r2SCAN+U run on Sr2La2CoW2O12 (space group R-3m) finished: volume = 12.7 Å³/atom